According to r2SCAN+rVV10, the (10-13) surface of Ba2O (P-3m1, No. 164) (remark: perhaps lowered by a distortion) has a surface energy γ of 0.4 J m-2.

According to r2SCAN, the (103) surface of TmZrGa4 (Imm2) has a surface energy γ of 1.2 J m-2.